First-principles data

Formula  Case  Theory  Remark  Al 2p3/2 binding energy (referenced to the vacuum level of the adsorbate-free surface, calibrated to one measured line) [eV]
amorphous Al₂O₃ with 7.2 F atoms/nm²  surface Al atom (bonded to F and 3 O, and to F of the adsorbate; 3.5 Å below the adsorbate-free surface's top heavy atom) beside reacted MoF6 (turned into F6MoO (with O from the slab, on Al)), θ = 0.90 nm⁻²  PBEsol ΔSCF on r²SCAN+rVV10 geometries  its lab check passed, but had no case like this; one small patch, and a learned potential made the glass; the surface is metastable, as it has a lower form; its calibration, in a metal, may not carry over; other products may be lower  81.18